Computed values

Formula & System & Method & Remark & log10 of the lowest-barrier reaction rate (per second) from two H on metals to H2 at 100 °C in charge state 0 & log10 of the lowest-barrier reaction rate (per second) from two H on metals to H2 at 250 °C in charge state 0 & log10 of the lowest-barrier reaction rate (per second) from two H on metals to H2 at 400 °C in charge state 0 \\
\hline
(2H)_O in low-density a-InGaZnO4 (density 5.53 g/cm³) & site mean & HISS + transition-state theory with r²SCAN prefactors & a learned potential made the glass; not checked against measurements & -8.8 & -2.5 & 1.1 \\